DFT results

zinc-blende GaP (space group F-43m), +2.4% biaxial strain in the (001) plane by PBE (remark: doubtful) -> static dielectric constant 14 [experimental value: unstrained GaP (zincblende, F-43m): static permittivity = 11.1 (298 K)]
CsO₃Cl (space group P2₁/m, monoclinic) by PBEsol -> static dielectric constant 5
rock-salt silver(I) chloride, under biaxial strain of +2% in the (001) plane by LDA -> static dielectric constant 13 [experimental value: unstrained AgCl (rock salt (B1), Fm-3m): static permittivity = 12.3 (at 1 MHz)]
ZnCaO₂ (space group P3m1, trigonal) by PBE -> static dielectric constant 11
β-Ge3N4 (space group P63/m) by r²SCAN+D3(BJ) -> static dielectric constant 9 [experimental value: Ge3N4 (phase not stated): static permittivity = 6.5 (film)]
anatase-type stannic oxide by PBEsol -> static dielectric constant 10 [experimental value: SnO2 (P42/mnm): static permittivity = 9 (ceramic)]
cristobalite-type boron phosphate, uniaxial strain ∥ [110]: -1.5%, transverse dimensions constant by PBE -> static dielectric constant 5
PbSiC₂ (space group P3m1, trigonal) by PBE (remark: doubtful) -> static dielectric constant 15
CuAu-ordered GaInP₂ (space group P4̄m2, tetragonal) by PBEsol (remark: doubtful) -> static dielectric constant 14
SnCdS2 (space group R-3m), on the lattice of PbCdS2 by PBEsol (remark: doubtful) -> static dielectric constant 134
CdK₂Se₂O₆ (space group R3̄m, rhombohedral) by LDA -> static dielectric constant 9
ZrBa₂GeO₆ (space group Fm3̄m, cubic) by PBEsol -> static dielectric constant 25
α-quartz silicon dioxide by PBEsol -> static dielectric constant 5 [experimental value: static permittivity = 4.6 (quartz, at 1 kHz)]
K3BaSe2I (space group P4/mmm), on the lattice of K3BaSe2Br by PBEsol (remark: doubtful: differences from other cells or methods may come from unequal k-meshes, smearings or other settings) -> static dielectric constant 9
lithium indium telluride (space group P4̄m2, tetragonal) by PBE (remark: doubtful) -> static dielectric constant 11 [experimental value: LiInTe2 (tetragonal, I-42d): static permittivity = 7.9]
aluminum nitride, +1% biaxial (101̄0) strain at constant perpendicular cell length by PBE -> static dielectric constant 9 [experimental value: unstrained AlN (wurtzite, P63mc): static permittivity = 9.14 (300 K, reflectivity)]
Zn₃CdS₂Se₂ (space group R3m, rhombohedral) by r2SCAN -> static dielectric constant 9
ZnTe (space group F-43m) by PBE (remark: doubtful) -> static dielectric constant 12 [experimental value: static permittivity = 9.86 (zincblende, low frequency)]
CsHClF (space group Ima2, orthorhombic), -1.5% biaxial (010) strain at constant perpendicular cell length by PBEsol -> static dielectric constant 6
hydrophilite (calcium chloride) by PBEsol -> static dielectric constant 7 [experimental value: static permittivity = 10.5 (deformed rutile)]
ZnCd₂S₂Se (space group P3m1, trigonal), uniaxial strain ∥ [112̄0]: +3.6%, transverse dimensions constant by PBE (remark: doubtful) -> static dielectric constant 11
thorianite (thoria), +2% biaxial (001) strain at constant perpendicular cell length by PBEsol+D3(BJ)-ATM -> static dielectric constant 22 [experimental value: unstrained ThO2 (Fm-3m): static permittivity = 18.9 (298 K)]
Cd₂CaP₂ (space group P3̄m1, trigonal), at 1.5 GPa by PBEsol (remark: doubtful) -> static dielectric constant 21
BC₂N (space group P222₁, orthorhombic), +1% uniaxial deformation along [001] by PBEsol -> static dielectric constant 7